Calculated properties

- Si$_{39}$C$_{41}$ (C2): r2SCANh magnetization M 0.00 μB per atom
- silver tetrathiotungstate (Ag$_{2}$WS$_{4}$) (I-42m): r2SCAN meta-GGA magnetization M 0.00 μB per atom